wurtzite gallium mononitride in P6₃mc, Li_Ga center, net charge -2 e by r²SCAN → interatomic separation r(Li-N) for the 3 N atoms closest to Li 2.03 Å, stretching force constant between lithium and each of its 3 nearest nitrogen atoms 2.1 eV/Å², 4th shortest Li–N interatomic distance 2.04 Å, spring constant along the line from lithium to the 4th closest nitrogen atom 1.7 eV/Å²